Ca2YAu2 (space group P4/mbm) was studied in r2SCAN, where its visible light transmittance of a 10 nm film equals 36 %, its hyperbolic bandwidth equals 0.00 eV and its mean imaginary dielectric constant ε₂ due to interband transitions at wavelengths of 800 to 2500 nm equals 39.